First-principles data

crystal; symmetry; case; functional; remark; result
Hf4N2AsSb; P-6m2; -; SevenNet-l3i5 (machine-learned potential); doubtful: it relaxed to a cell whose proportions differ from the given one's by over 8%; lowest Γ-point phonon frequency excluding acoustic modes (imaginary reported as negative) 44.73 cm^-1
Sr2Cd2SiGe; P4mm; -; WC; -; electronic DOS in a window of about ±0.2 eV centered on the Fermi energy 0.217 states/eV per atom
CrMo2Fe6Si3; Immm; -; r2SCAN; doubtful: it relaxed to a cell whose proportions differ from the given one's by over 8%; ΔEf -0.1 eV/atom
Sn2Ge2STe2Se; Pm; -; r2SCAN+rVV10; -; ΔEf -0.2 eV/atom
RbTcF6; Fm-3m; -; PBEsol; -; atomic volume 25 Å^3/atom
Mo2RhNi; Pmmm; -; r2SCAN+rVV10; -; ΔEf -0.1 eV/atom
W3In; Pm-3n; -; PBEsol; -; "Poisson's ratio (Hill) 0.306; vL (polycrystal) 4.923 km s⁻¹; S-wave velocity of the polycrystalline material 2.605 km s⁻¹; elastic-constant Debye temperature TD 341.1 K"
RuIr3O8; R-3; -; r2SCAN; -; ΔEf -0.9 eV/atom
LiAgZnBr4; I-4; -; PBEsol; -; ε(0) 6
YPdCdGe2; I-4m2; -; MACE-MPA-0 (machine-learned potential); -; "stiffness matrix element C44 22.53 GPa; Poisson's ratio (Hill) 0.358; vL (polycrystal) 4.083 km s⁻¹; S-wave velocity of the polycrystalline material 1.917 km s⁻¹; elastic-constant Debye temperature TD 237.6 K"
Zr4CO; P2/m; -; HSE06; -; "electronic DOS in a window of about ±0.2 eV centered on the Fermi energy 0.586 states/eV per atom; GH 76.09 GPa; aggregate Young's modulus Y (VRH) 195.4 GPa; Poisson's ratio (Hill) 0.284; vL (polycrystal) 6.191 km s⁻¹; S-wave velocity of the polycrystalline material 3.399 km s⁻¹"
TiAl; P-6m2; -; LAK; -; atomic volume 17 Å^3/atom
InGaAl2N4; I-4; +3% biaxial strain in the (001) plane; r2SCAN; -; atomic volume 12 Å^3/atom
FrLuSe2; R-3m; -; PBEsol; -; "lowest Γ-point phonon frequency excluding acoustic modes (imaginary reported as negative) 44.86 cm^-1; orientationally averaged electronic relative permittivity εr,∞ 6.257; mean long-wavelength refractive index 2.501; optical birefringence (extraordinary minus ordinary) -0.128"
Si4GeSn3; Pmm2; +1.6% (010) biaxial strain; rVV10; -; atomic volume 27 Å^3/atom
FePbF6; R-3; -; HSE06; doubtful; calculated band gap 0.2 eV